amorphous HfO2 film surface carrying 6.7 fluorine atoms per nm², reaction Hf(NMe2)4* → Hf vacancy + Hf(NMe2)4(g) at a top Hf atom (originally bonded to 5 F and 1 O), 1.19 nm² cell
functional: HSE06-D3(BJ)//r2SCAN+rVV10
remark: not checked against measurements; a state may be metastable; one patch of a glass that a learned potential made; the surface is metastable, as it has a lower form
etch product desorption energy: 3.76 eV

*Si(CH3)2(OC(CH3)(CHC(CH3)(O))) → *acac + *Si(CH3)2 step on iridium (111), acac: acetylacetonate
functional: rev-vdW-DF2
remark: not checked against measurements
reaction energy relative to isolated adsorbed species, without coadsorbate interactions: 0.23 eV

Cl substituting for Ru at the Σ3 (112)[1-10] symmetric tilt grain boundary in RuAl with the CsCl structure, one solute atom per 0.87 nm²
functional: GGA-PBEsol
remark: not checked against measurements
min E_seg vs. substitutional solute in bulk RuAl (E_seg < 0: segregation favored): -0.92 eV

RuH2(PF3)2 on the (0001) surface of ruthenium
functional: r2SCAN+rVV10//rev-vdW-DF2
remark: the same calculation in rev-vdW-DF2 missed its lab check; a ligand is bound by another atom than usual
reaction energy to form it from solid ruthenium and gaseous HF, PH3 and H2: -6.54 eV

Y in place of Hf paired with a vacancy of O at the 180° domain wall on (010) in polar orthorhombic (Pca21) Hf0.5Zr0.5O2, with the tetragonal pattern kept and the polar layers in register, cations ordered in planes that alternate along c, charge +1, defect at (0, 0, 0) and (0.25, -0.25, 0.25) of the non-polar parent's cell, 3-fold O site, one defect per 53 Å² of wall, wall moving with oxygen staying in its cation tetrahedron
functional: HSE06 on r2SCAN+rVV10 geometries
remark: not checked against measurements; the wall slides freely from some places; a well on the path isn't counted; uncorrected for its images' field, which can attract the wall
E_a for domain-wall motion past the defect (overall, easy direction): 0.568 eV
overall migration barrier of the domain wall past the defect in the harder direction: 0.644 eV

single Al adatom on a pseudomorphic monolayer Al film on Cu(111)
functional: GGA-PBEsol
remark: not checked against measurements; the adatom is metastable, as it's lower once it enters or rearranges the surface; it may sink or react before it hops; the adatom is partly embedded, or the surface buckles under it; the added element's arrangement is assumed
E_a for hopping along the fast-diffusion direction: 0.120 eV

NaCl-type lutetium monotelluride, r2SCAN structure
functional: GGA-PBEsol
remark: without dispersion, so weakly bound layers or chains may lie too far apart; the lattice has imaginary phonons at 295 K in one or more functionals
areal ballistic conductance for transport normal to the (001) plane: 0.595 ×10¹⁵ S/m²
areal ballistic conductance for transport normal to the (110) plane: 0.667 ×10¹⁵ S/m²
areal ballistic conductance for transport normal to the (111) plane: 0.700 ×10¹⁵ S/m²

bare W(110), reaction HfCl4 → HfCl3* + Cl* at a full inhibitor layer of C6H6 (bound by C6H6 → C6H5* + ½ H2; 2.7 per nm²), less one molecule per cell,, 1.48 nm² cell, gas at 10 Pa
functional: transition-state theory on optB88-vdW//r2SCAN+rVV10
remark: not checked against measurements; from a constrained structure, not a true saddle; the product can fall back, so it assumes a further step that takes 1 s; with estimated vibrations
log10 of the net turnover frequency in s⁻¹ at 150 °C, neglecting competing reactions: -0.4
log10 of the net turnover frequency in s⁻¹ at 250 °C, neglecting competing reactions: -0.2
log10 of the net turnover frequency in s⁻¹ at 350 °C, neglecting competing reactions: -0.1

water-induced rupture of the Ge–Ge bond in the model germanium cluster Ge(GeH3)(OH)2-GeH3 with the aid of NH3 in aqueous medium, 3 further explicit waters, etchant at 1 mol/L, associative path
functional: LC-ωPBE-D3(BJ)/SMD//B3LYP-D4
remark: this method missed its lab check; in ωB97M-V/SMD it lies below a neighboring minimum, so is no barrier from that side
ΔG‡(TS1) vs. separated reactants (Ge–O formation + H transfer, 25 °C): 54.2 kJ/mol

interstitial O in the subsurface of Si-terminated NiSi2(111), the most weakly bound atom of an adsorbed layer of 5.9 O atoms/nm² (3 per cell), with the others left on the surface, most stable site 2.58 to 5.16 Å deep
functional: rev-vdW-DF2
remark: this method missed its lab check on pure metals; the layer reconstructs the surface, and other reconstructions may be lower; reference state: metastable, as a structure with a displaced host atom lies lower
ΔE relative to on-surface O: 1.62 eV

amorphous In2O3, O atom (bonded to 3 In; 2.47 Å from the defect) at an O vacancy (charge 0; the missing O was bonded to 4 In; nearest metals In at 1.6 Å, In at 1.8 Å, In at 2.2 Å, In at 2.5 Å and In at 3.6 Å)
functional: HSE06 on r2SCAN geometries
remark: such values missed their lab check; a learned potential made the glass
oxygen-17 quadrupolar coupling C_Q: 6.38 MHz

H/Si(110) (H-capped everywhere but the reacting site), band of the Si-H stretch of SiH3 bonded to Si (one mode per cell) at the reacting site before the step SiH3* → SiH* + H2(g) (at two bonded surface atoms (Si-SiH3 and Si-H)), 1.3 nm² cell
functional: GGA-PBEsol
remark: not checked against measurements; rough, from few k-points
total in-plane IR intensity per cell (both components added): 170 km/mol

polar orthorhombic (Pca21) HfO2 with Ce on 12.5% of the cation sites, stress-free, one quasi-random Hf28Ce4O64 cell, uniform polarization reversal with the polar and spacer layers swapping roles
functional: r2SCAN+rVV10
remark: not checked against measurements; another path to the same state is lower
activation barrier for ferroelectric switching: 81.2 meV per formula unit

niobium metal [Im-3m], freestanding 0.5 nm thick membrane with (100) surface orientation, made, 3 atomic layers, 300 K, current along [011]
functional: PBEsol + non-self-consistent spin-orbit coupling on rescaled r2SCAN geometries
remark: not checked against measurements
ballistic conductance per unit width G/W: 7.38 G₀/nm
ballistic Landauer conductance per cross-sectional area G/A: 1.16 ×10¹⁵ S/m²
ballistic conductance per unit area relative to bulk: 0.606
conductivity normalised by its bulk value at the same constant τ: 0.509

amorphous InGaZnO4 with a low mass density of 5.53 g cm⁻³, O atom (bonded to 2 Ga and 1 Zn; 3.72 Å from the defect) at an O vacancy (charge +2; the missing O was bonded to 1 In, 1 Ga and 1 Zn; nearest metals Ga at 2.0 Å, Zn at 2.1 Å, In at 2.3 Å, Ga at 2.6 Å and Ga at 3.3 Å)
functional: LAK on r2SCAN geometries
remark: such values missed their lab check; a learned potential made the glass; includes a lasting rearrangement of the glass
oxygen-17 quadrupolar coupling C_Q: 4.83 MHz

LiCa2Ge3 [Pnnm], r2SCAN structure, axes c < a < b
functional: GGA-PBEsol
areal ballistic conductance for transport normal to the (111) plane: 0.273 ×10¹⁵ S/m²

zinc-blende GaP [F-43m], Zn on Ga's site
functional: DD-RSH-CAM
remark: this method missed its lab check
maximum stable charge state, q_max: 0.00 e
lowest charge state that is stable: -1 e

4H-SiC [P63mc], interstitial H next to interstitial N, 4H polytype, charge +1, spin 1/2, about Cs symmetry, nucleus: H with 1 C at 1.09 Å, part of the defect, 1.98 Å from the atom with the most spin
functional: HSE
eigenvalue of A(¹H) closest to zero: -1.02 MHz
¹H A-tensor principal component of second-largest magnitude: -14.4 MHz
¹H principal hyperfine coupling constant (largest in magnitude): -21.8 MHz

amorphous Zr2Al2O7 network, reaction Al-O + HF → Al-F + H-O of one molecule with one Al-O bond, at one 1.76 Å bond picked for a low product, with the attacked Al bonded to 4 O, and the leaving O to 3 Al at angles of 116° and 141° to the bond
functional: r2SCAN on r2SCAN+rVV10 geometries
remark: the same calculation in r2SCAN+rVV10 missed its lab check on reaction energies; a learned potential made the glass; other bonds change too; the search is unsure in glasses with a metal; the molecule splits at another bond first; the attacked bond doesn't fully break
reaction energy ΔE referenced to the isolated molecule and the bare glass, negative if favorable: -1.14 eV

cyclo[C(CHCH3)CHCHCHCH]* on Al/Ir-terminated IrAl(110)
functional: rev-vdW-DF2
ΔE_ZPE,ads: 0.03 eV
Bader net charge Q_ads: -0.47 e
adsorption-induced work function change at a coverage of one adsorbate per 1.02 nm²: -1.06 eV
highest harmonic vibrational frequency of the adsorbate: 3088 1/cm

cyclo[CCCH2CH2CCCH2CH]* → cyclo[CCCH2CHCCCHCH2]* + H* on Rh(211)
functional: harmonic transition-state theory on RPBE//rev-vdW-DF2
log₁₀ of the forward rate constant k_f (s⁻¹) at 200 °C: 5.5
log₁₀ of the forward rate constant k_f (s⁻¹) at 300 °C: 6.8
log₁₀ of the forward rate constant k_f (s⁻¹) at 400 °C: 7.8
lg(k_rev/s⁻¹) at 300 °C, site-normalised, unit coverages: 6.2

elementary step cyclo-CH(O)CHCHCHCH* → (Cp)* + O* over Mo(110)
functional: rev-vdW-DF2
remark: this method missed its lab check
E_TS − E_IS, with the adsorbed reactant as initial state: 0.22 eV

AlCpI adsorbed on Al/Rh-terminated RhAl(110)
functional: optB88-vdW//rev-vdW-DF2
remark: the same calculation in rev-vdW-DF2 missed its lab check; some starts fell apart, so it may be short-lived
reaction energy to form it from solid aluminum and gaseous CH4, HI and H2: 2.22 eV

C54 TiSi2 [Fddd], with a the shortest axis and c the longest
functional: r²SCAN
remark: not checked against measurements
ρ₀λ product along a (constant mean free path approximation): 10.7 ×10⁻¹⁶ Ω m²
ρλ along the b axis at constant λ: 12.1 ×10⁻¹⁶ Ω m²
ρ₀λ product along c (constant mean free path approximation): 13.8 ×10⁻¹⁶ Ω m²
ρλ averaged over directions at constant λ: 12.1 ×10⁻¹⁶ Ω m²

CH2OH(a) → HCHO(a) + H(a) on the (110) face of CsCl-prototype RuSi terminated by both Ru and Si
functional: harmonic transition-state theory on RPBE//rev-vdW-DF2
log₁₀ of the forward rate constant k_f (s⁻¹) at 200 °C: 7.0
log₁₀ of the forward rate constant k_f (s⁻¹) at 300 °C: 8.0
log₁₀ of the forward rate constant k_f (s⁻¹) at 400 °C: 8.7
lg(k_rev/s⁻¹) at 300 °C, site-normalised, unit coverages: 5.2

gaseous BCl(OH)⁺, singlet, cation of: chloro(hydroxo)boron
functional: ωB97X-D3(BJ)
Hirshfeld charge on B: 0.55 e
Hirshfeld charge on Cl: 0.26 e
Hirshfeld partial charge of the OH fragment: 0.19 e

amorphous Al2O3 network, one Ar atom, at one cell's bottleneck, in a ring of 6 Al and 6 O atoms, centred 1.42 Å from the nearest atom of the undisturbed glass, closest contact Ar to Al 2.45 Å, at the transition state
functional: r2SCAN+rVV10
remark: a learned potential made the glass; bonds of the glass change
Bader charge on Ar: -0.06 e
maximum atomic displacement of the glass: 1.29 angstrom
strain energy E_strain of the host glass: 3.13 eV
strain energy not recovered on removing the gas: 0.17 eV

fully dehydroxylated α-quartz SiO2(0001) surface terminated by siloxane bridges, reaction BCl3 → BCl2* + Cl* (dissociative adsorption), 1.44 nm² cell
functional: transition-state theory on HSE06-D3(BJ)//r2SCAN+rVV10 with a ωB97M-V cluster correction
remark: r2SCAN+rVV10 missed its lab check on barriers; may be largely strain
lg(k/s⁻¹) for passage over the barrier from the adsorbed state at 300 °C: -18.8
lg(k/s⁻¹) for passage over the barrier from the adsorbed state at 400 °C: -14.3

reaction Al(CH3CH(CH2)CH3)2(N(CH3)2)* → Al(CH3CH(CH2)CH3)2* + N(CH3)2* on Al-terminated Al3Ti(110)
functional: r2SCAN+rVV10//rev-vdW-DF2
remark: this method puts whole depositions too far uphill
reaction energy relative to isolated adsorbed species, without coadsorbate interactions: -0.06 eV

hexafluoroacetylacetone (enol) adsorbed on hydroxylated hexagonal La2O3(0001), with 10.0 OH per nm², coverage 0.83 per nm², intact
functional: r2SCAN+rVV10
remark: one of several forms of this termination; the surface is metastable, as it has a lower form; a bond of the surface opens
shortest bond from adsorbate O to surface La: 2.83 angstrom
shortest bond from adsorbate C to surface O: 1.38 angstrom
shortest donor-H-to-acceptor distance in O-H···O hydrogen bonds from the surface: 1.79 angstrom

pristine NiSi(010) in the Pnma setting with b as the smallest lattice parameter, Si atom (in Cl2HSi; bonded to H and 2 Cl, and to Si of the surface) of reacted SiHCl3 (split into Cl2HSi (on Ni and Si) and Cl (on Si)), coverage 0.89 per nm²
functional: r2SCAN ΔSCF on r2SCAN+rVV10 geometries
remark: its lab check passed, but had no case like this; the thin slab distorts; the surface is metastable, as it has a lower form; other products may be lower
binding energy E_b of the silicon 2p3/2 level with respect to the Fermi energy after calibration to one experimental line: 101.42 eV
Si 2p3/2 core-level shift with respect to the substrate line: 1.85 eV
ΔBE_initial(Si 2p3/2) vs. substrate peak: 0.90 eV
relaxation contribution to the Si 2p3/2 chemical shift with respect to the substrate peak: 0.95 eV

boron nitride [F-43m], Shockley partial of 30° character, Burgers vector 1/6⟨112⟩, line along ⟨110⟩, glide plane (111), lowest core structure found, dipole array with cores 12 Å apart
functional: r²SCAN
remark: not checked against measurements; the cell has little or no gap, so it may not be converged
smallest bond angle in the nitrogen-core dislocation structure: 99 °
widest bond angle at the nitrogen core: 129 °